Simulation summary

## orthorhombic CrB(001) surface, 5.8 Å film
DFT-PBEsol results
density of electronic states g(E) within roughly 0.2 eV on either side of the Fermi level: 0.766 states/eV per atom
spin polarisation in the vicinity of the Fermi level: 25.67 %
largest atomic spin magnetic moment: 1.202 μB

## rutile-type SiO2(100) surface, 10.6 Å film
SevenNet-0 (machine-learned potential) results
surface energy: 1.06 J/m²
experiment: SiO2 (phase not stated): mean surface energy = 0.287 J/m² (surface free energy in vacuo)